Computed values

Formula & Symmetry & System & Method & Surface energy σ [J/m2] \\
\hline
In$_{2}$AlP$_{2}$Sb(100) & Imm2, no. 44 & 4.2 Å film & PET-OMat-S (machine-learned potential) & 0.4 \\